First-principles data

8L MoSe₂ (AbA BcB CaC AbA BcB CaC AbA BcB stacking) (stacking listed bottom to top, anions in uppercase) was studied in rev-vdW-DF2 with spin-orbit coupling (remark: not checked against measurements), where its V_8 − V_7 (mean electrostatic potential at each layer's atoms, layers numbered from the bottom) equals -63.7 mV.
Within rev-vdW-DF2, 8L WSe₂ (AbA BcB CaC AbA BcB CaC AbA BcB stacking) (stacking listed bottom to top, anions in uppercase) (remark: not checked against measurements) is found to have a V_8 − V_7 (mean electrostatic potential at each layer's atoms, layers numbered from the bottom) of -62.4 mV.
8L WS₂ (AbA BcB CaC AbA BcB CaC AbA BcB stacking) (stacking listed bottom to top, anions in uppercase) was studied in rev-vdW-DF2 (remark: not checked against measurements), where its V_8 − V_7 (mean electrostatic potential at each layer's atoms, layers numbered from the bottom) equals -68.9 mV.